Simulation summary

Crystal, Space group, System, Functional, Result
Ag2Cu(SO4)F2, "Cm, No. 8", start: HSE06, derived from spin-polarised G0W0@HSE06, G0W0 correction to the HSE06 band gap 1.94 eV
Ca3CuO4, "Pmmm, No. 47", -, DFT (r2SCAN), maximum local magnetic moment 0.49 μB; saturation magnetic polarisation J_s 0.00 T; energy of the lowest non-ferromagnetic order relative to the ferromagnetic state -93 meV per magnetic atom
CaVC, "Cmcm, No. 63", NM calculation, DFT (r2SCAN), mass density 2.75 g cm⁻³; cohesive energy 5.12 eV atom⁻¹; D(E_F) 0.713 per eV per atom
K3OsNb2O9, Cmcm, -, DFT (r2SCAN), mass density 5.68 g cm⁻³; ΔE vs. competing phases 2 meV/atom; cohesive energy 5.62 eV atom⁻¹
MnCuZnP2, "P2/m, No. 10", -, r²SCAN+rVV10, mass density 5.34 g cm⁻³; ΔE vs. competing phases 111 meV/atom; cohesive energy 3.52 eV atom⁻¹; D(E_F) 0.32 per eV per atom
MnIrO4, "Cmmm, No. 65", -, r²SCAN+U, mean atomic volume 10.2 Å³ per atom
Bi2PoTe2, "R-3m, No. 166", -, r²SCAN+D4, B_0 27 GPa
Y2Fe8Os3Be6, R-3m, -, DFT (r2SCAN), mean atomic volume 13.2 Å³ per atom